{"formula": "Ga3PSe3", "sg": "Pmn21", "xc": "DFT-r2SCAN", "effective mass of electrons [m_0]": 0.19}